First-principles data

Q: What does hybrid DFT (HSE06) give for Lu2BiSbO6 (R3) (remark: doubtful: it includes the strain energy of another functional's geometry)?
A: The mixing energy relative to LuBiO3 and LuSbO3 in the R3c structure is 6.785 meV/atom.